Simulation summary

ωB97M-V//ωB97X-D3(BJ) gives the gas-phase dissociative ionization e⁻ + tBu-dad → (CH3)3CNCHCHN⁺ (as loosely held pieces) + tBu + 2 e⁻ (parent molecule: 1,4-di-tert-butyl-1,4-diazabutadiene) a 0 K thermochemical limit for the reaction of 9.07 eV. ωB97M-V//ωB97X-D3(BJ) predicts that the gas-phase dissociative ionization e⁻ + AsCl2(OtBu) → AsCl2 + OtBu⁺ (rearranged) + 2 e⁻ (remark: not checked against measurements) has a 0 K thermochemical limit for the reaction of 8.94 eV. RPBE on rescaled r2SCAN geometries predicts that an isolated 1.13 nm thick (110) slab of molybdenum disilicide (I4/mmm) (thickness: 5 atomic layers, top-side adsorbate: ordered H at 5.6 atoms/nm², temperature: 300 K, transport direction: [1-1-1]) (remark: not checked against measurements) has a ballistic conductance per unit width of 4.55 G₀/nm, a ballistic Landauer conductance per cross-sectional area G/A of 0.309 ×10¹⁵ S/m², a ballistic conductance per area normalized to the bulk value of 2.13, a bulk-normalized conductivity (CRTA, same τ as bulk) of 1.40 and a ballistic conductance ratio G/G_clean (same crystallographic direction) of 0.949. DFT-r2SCAN predicts that cation-codoped polar orthorhombic HfO2 containing In (12.5% of cation sites) and Nb (12.5% of cation sites) (zero stress, single Hf24In4Nb4O64 SQS, single domain, axis 1 ∥ long axis, axis 3 ∥ P (fluorite reference)) (remark: not checked against measurements) has a piezoelectric stress coefficient e33 of -1.57 C/m2, a piezoelectric stress coefficient e31 of -2.89 C/m2, a piezoelectric stress coefficient e32 of -1.75 C/m2, a piezoelectric stress coefficient e15 of -0.47 C/m2 and a piezoelectric stress coefficient e24 of 0.65 C/m2.